Calculations on the dilute limit of Se doping in tungsten (W) [Im-3m] with r2SCAN yield a heat of solution of selenium on the tungsten sublattice of 2.80 eV, a heat of solution of selenium on the tungsten sublattice at the solubility limit of 3.71 eV and a volume change per Se atom substituting for W of -0.1 Å^3.